First-principles data

DFT (LDA) run on CaMgGe (P4/nmm), P_Ge, 1-in-8 replacement (remark: doubtful: it includes the strain energy of another functional's geometry) finished: substitution energy = -0.45 eV
hybrid DFT (HSE06) run on La₃CoGa₃Ge₂ (P6̄2m), (101̄0) surface, 12.4 Å thick film (remark: doubtful) finished: work function = 2.64 eV